Calculated properties

Q: What does DFT (PBEsol) give for Cs2LuScS4 (R-3m)?
A: The Debye temperature Θ_D from the average sound velocity is 277.3 K.

Q: What does r2SCAN meta-GGA give for CaZn₂O₃ (Immm) (in the SrZn₂O₃ lattice)?
A: The Debye temperature Θ_D from the average sound velocity is 411.8 K.

Task: estimate the HSE06 hybrid DFT result for Ti₂BiAs (R3̄m).
Answer: Debye temperature Θ_D from the average sound velocity 318.5 K

Q: What does optB88-vdW give for LaTlSe₂ (R3̄m)?
A: The Debye temperature Θ_D from the average sound velocity is 187.8 K.

Task: estimate the r2SCAN meta-GGA result for Ca₄Pd₃PtZn₂ (C2).
Answer: Debye temperature Θ_D from the average sound velocity 262.9 K

Task: estimate the DFT (PBEsol) result for TiSe (P6̄m2) (in the ZrSe lattice).
Answer: Debye temperature Θ_D from the average sound velocity 389.6 K

Q: What does r2SCAN meta-GGA give for Hf₃PN (Cmcm)?
A: The Debye temperature Θ_D from the average sound velocity is 409.5 K.

Task: estimate the r2SCAN meta-GGA result for Nb₂In (I4/mmm).
Answer: Debye temperature Θ_D from the average sound velocity 358.6 K

Q: What does HSE06 hybrid DFT give for Ta2CrOs (P4/mmm)?
A: The Debye temperature Θ_D from the average sound velocity is 387.3 K.

Task: estimate the DFT (PBEsol) result for ordered Sn₀.₁₂₅Si₀.₈₇₅ (P4̄m2).
Answer: Debye temperature Θ_D from the average sound velocity 496.2 K

Q: What does r2SCAN meta-GGA give for NaIrS₂ (P3̄m1)?
A: The Debye temperature Θ_D from the average sound velocity is 332.6 K.

Task: estimate the DFT (PBEsol) result for ordered Pb₂SnS₁.₅Se₁.₅ (Cm).
Answer: Debye temperature Θ_D from the average sound velocity 218.2 K

Q: What does r2SCAN meta-GGA give for AgCdSbS₄ (I4̄)?
A: The Debye temperature Θ_D from the average sound velocity is 172.2 K.

Q: What does HSE06 hybrid DFT give for ordered K₀.₅Rb₂.₅AgBr₂ (C2/m)?
A: The Debye temperature Θ_D from the average sound velocity is 123.7 K.

Q: What does DFT (PBEsol) give for Zr₃NbCN₃ (Amm2)?
A: The Debye temperature Θ_D from the average sound velocity is 695.4 K.

Task: estimate the DFT-LDA result for Cu₇Ag (Fm3̄m) (in the Pd₇Ag lattice) (remark: doubtful).
Answer: Debye temperature Θ_D from the average sound velocity 253.8 K

Q: What does r2SCAN meta-GGA give for TaMoCr₂C₂ (Pm)?
A: The Debye temperature Θ_D from the average sound velocity is 563.2 K.

Q: What does PET-OMat-S (machine-learned potential) give for Sc5Ga3N8 (Cmmm)?
A: The Debye temperature Θ_D from the average sound velocity is 729.4 K.

Q: What does PET-MAD-S 1.6 (machine-learned potential) give for Al (Fm3̄m)?
A: The Debye temperature Θ_D from the average sound velocity is 442.5 K.
In the lab, it shows a Debye temperature of 428 K (fcc).

Task: estimate the DFT (PBEsol) result for Au₂TaSe (R3̄m).
Answer: Debye temperature Θ_D from the average sound velocity 170.6 K

Task: estimate the EAM (force field) result for TaMo₆ (Fmmm).
Answer: Debye temperature Θ_D from the average sound velocity 420.6 K

Q: What does HSE12s give for TiAl3-type Pd3In (I4/mmm)?
A: The Debye temperature Θ_D from the average sound velocity is 267.4 K.

Task: estimate the r2SCAN meta-GGA result for Ti3Si5Ge (C2).
Answer: Debye temperature Θ_D from the average sound velocity 700.9 K

Q: What does PET-OMat-S (machine-learned potential) give for MnAu₅ (Amm2)?
A: The Debye temperature Θ_D from the average sound velocity is 156.1 K.